Calculated properties

ordered Ge₀.₃₇₅Si₀.₆₂₅ (Cmm2, no. 35) by MACE-MPA-0 (machine-learned potential) → cell volume per atom 21.4 Å³/atom